Calculated properties

ZnTe (P6422), (10-10) surface, 6.2 Å film | PBEsol | surface energy: 0.3 J/m^2; vs observed: ZnTe (F-43m): surface energy 0.56 J/m² ((110) face, fracture energy, fracture experiments)
InSb, (110) surface plane, t_film = 11.5 Å | PBEsol | surface energy: 0.5 J/m^2
ORb (Immm), (100) surface plane, t_film = 12.5 Å | LAK (remark: doubtful: it includes the strain energy of another functional's geometry) | surface energy: 0.5 J/m^2
SZr (P4/nmm), (001) surface plane, t_film = 10.7 Å | PET-OMAD-S (machine-learned potential) | surface energy: 0.3 J/m^2
rocksalt HRb, (110) surface plane, t_film = 12.6 Å | MACE-MPA-0+D3(BJ) (machine-learned potential) | surface energy: 0.4 J/m^2
β-GaN, (110) surface plane, t_film = 11.3 Å | r²SCAN | surface energy: 2.0 J/m^2
rutile GeO2 (P42/mnm), (100) surface, 8.9 Å film | MACE-MPA-0 (machine-learned potential) | surface energy: 0.9 J/m^2
GePd2Si (Pmn2_1), (100) surface plane, t_film = 5.2 Å | PBEsol (remark: doubtful: it includes the strain energy of another functional's geometry) | surface energy: 1.3 J/m^2
CdHfO3 (C2/m), (001) surface plane, t_film = 14.1 Å | r²SCAN (remark: doubtful: it includes the strain energy of another functional's geometry) | surface energy: 1.0 J/m^2
B27 SiTi, (100) surface plane, t_film = 9.8 Å | vdW-DF-C09 (remark: doubtful: it includes the strain energy of another functional's geometry) | surface energy: 2.8 J/m^2
matlockite (PbFCl) (P4/nmm), (100) surface, 8.1 Å film | RPBE | surface energy: 0.2 J/m^2
Al2CoPt (Pmc2_1), (010) surface plane, t_film = 10.3 Å | SevenNet-0 (machine-learned potential) | surface energy: 1.4 J/m^2
fluorite-type CoSi2 (Fm-3m), (111) surface plane, t_film = 18.6 Å | PBE | surface energy: 1.5 J/m^2
delafossite CuInO2, (10-10) surface plane, t_film = 3.8 Å | PBEsol | surface energy: 1.3 J/m^2
YAlO3 (R-3c), (11-20) surface, 8.0 Å film | MACE-MPA-0 (machine-learned potential) | surface energy: 1.2 J/m^2
NTi, (001) surface plane, t_film = 8.4 Å | BLYP (remark: doubtful: it includes the strain energy of another functional's geometry) | surface energy: 0.9 J/m^2
ThCr2Si2-type As2BaCo2 (I4/mmm), (101) surface plane, t_film = 3.8 Å | LDA (remark: doubtful: it includes the strain energy of another functional's geometry) | surface energy: 1.2 J/m^2
InAlPSb (R3m), (11-20) surface, 10.7 Å film | r²SCAN | surface energy: 0.6 J/m^2
monoclinic GaInO3, (100) surface plane, t_film = 19.0 Å | LDA (remark: doubtful: it includes the strain energy of another functional's geometry) | surface energy: 0.7 J/m^2
fluorite-type BaCl2, (110) surface plane, t_film = 10.3 Å | PET-OMAD-S (machine-learned potential) | surface energy: 0.3 J/m^2
bcc K, (111) surface plane, t_film = 7.6 Å | PET-OMAD-S (machine-learned potential) | surface energy: 0.1 J/m^2; vs observed: K (bcc, Im-3m): mean surface energy 0.149 J/m²
Ge2SnTe3 (Cm), (010) surface plane, t_film = 4.3 Å | TPSS (remark: doubtful: it includes the strain energy of another functional's geometry) | surface energy: 0.2 J/m^2
wurtzite CdSe, (10-10) surface plane, t_film = 7.4 Å | MACE-MPA-0 (machine-learned potential) | surface energy: 0.2 J/m^2
ilmenite-type LiNbO3, (11-20) surface plane, t_film = 10.4 Å | PBE (remark: doubtful: it includes the strain energy of another functional's geometry) | surface energy: 0.8 J/m^2